DFT results

crystal	symmetry	case	theory	remark	result
YMgPd	P-62m	-	r2SCAN	-	free-carrier plasma frequency 3.3 eV; rms Fermi velocity 0.31 ×10⁶ m/s; logarithmic average phonon frequency ω_log 11 meV; λ-weighted rms phonon frequency √⟨ω²⟩ 14 meV; electron-phonon coupling constant λ times mean square phonon energy 130 meV²; phonon energy at which the cumulative electron-phonon coupling λ(ω) reaches half its total 12 meV
Rb2TiO3	Cmce	-	r2SCAN	-	static dielectric constant κ 7.8
TiCuGe	Pnma	-	r2SCAN	-	rms displacement of Ti along the a axis at 298 K 0.071 Å; b-axis RMS displacement of Ti at 298 K 0.075 Å; root-mean-square displacement of titanium along the c axis at 298 K 0.076 Å; rms displacement of Cu along the a axis at 298 K 0.092 Å; b-axis RMS displacement of Cu at 298 K 0.084 Å; root-mean-square displacement of copper along the c axis at 298 K 0.077 Å
TiIrZnAl	F-43m	-	HSE06	-	high-frequency dielectric constant ε∞ 21.4; index of refraction 4.63; refractive index anisotropy (Δn) 0.000; sub-gap reflectivity R 0.416; αe 11.9 Å³ per formula unit
SrIr2P2	P3221	-	r2SCAN + SOC	The undoped crystal's own electrons and holes change the coefficient by 10 μV/K or more up to 10¹⁸ per cm³ at 300 K, up to 10²⁰ at 600 K and up to 10²⁰ at 900 K, and the second set's often at heavier doping and lower temperature too. Those values, of which some even have their sign reversed, hang on the gap, and on giving electrons and holes the same relaxation time. r2SCAN usually makes a gap too narrow. HSE06 gives these bands a gap of 0.51 eV	Seebeck coefficient S (undoped, DOS scattering, 300 K) -83 μV K⁻¹; Seebeck coefficient S (undoped, DOS scattering, 600 K) -52 μV K⁻¹; Seebeck coefficient S (undoped, DOS scattering, 900 K) -53 μV K⁻¹
SnGeO3	R-3	electrons	HSE06 + SOC	-	S (300 K, doping 1e+18 cm⁻³) -635 μV K⁻¹; S (300 K, doping 1e+19 cm⁻³) -437 μV K⁻¹; S (300 K, doping 1e+20 cm⁻³) -239 μV K⁻¹; S (300 K, doping 1e+21 cm⁻³) -62 μV K⁻¹
AgCuHgSnTe4	I-4	-	r2SCAN+rVV10	-	rms atomic displacement of silver per Cartesian direction at 298 K 0.177 Å; rms atomic displacement of copper per Cartesian direction at 298 K 0.151 Å; rms atomic displacement of mercury per Cartesian direction at 298 K 0.173 Å; rms atomic displacement of tin per Cartesian direction at 298 K 0.121 Å; rms atomic displacement of tellurium per Cartesian direction at 298 K 0.131 Å
BaAgP	P63/mmc	-	r2SCAN+rVV10	-	rms atomic displacement of barium per Cartesian direction at 298 K 0.097 Å; rms atomic displacement of silver per Cartesian direction at 298 K 0.103 Å; rms atomic displacement of phosphorus per Cartesian direction at 298 K 0.098 Å